First-principles data

formula & measured & functional & remark & result \\
\hline
Ba4Sb2O(001) (I4/mmm)/HfO2(010) (Pbca) stack & - & r2SCAN+rVV10 with HSE06 band edges & - & VBM of Ba4Sb2O relative to HfO2 4.56 eV; CBM of Ba4Sb2O relative to HfO2 -0.491 eV \\
Ni(111) (Fm-3m) deposited on MoSe2(0001) (P63/mmc) & Ni on MoSe2: Schottky barrier for electrons 0.25 eV (single crystal, 4.5 nm thick flake, transistor contact, Arrhenius-type activation), Schottky barrier for holes 0.76 eV (single crystal, thin flake in ambipolar transistor, from minimum current, assumed hole mass 0.64, FET transfer characteristics) & r2SCAN+rVV10 with HSE06 band edges & this method failed a lab check: a barrier's change between two metals on one substrate & electron injection barrier 0.619 eV; hole injection barrier 0.783 eV \\
P42/m PdS(110) on Pm-3m SrTiO3(110) & - & r2SCAN+rVV10 with HSE06 band edges & - & VBM of PdS relative to SrTiO3 2.20 eV; CBM of PdS relative to SrTiO3 -0.250 eV \\
AgInSe2(101) (I-42d) on top of MgPdF6(01-12) (R-3) & - & r2SCAN+rVV10 & - & work of separation W_sep 0.599 J/m^2; closest atomic contact across the interface 2.04 Å; interface dipole -1.96 eV \\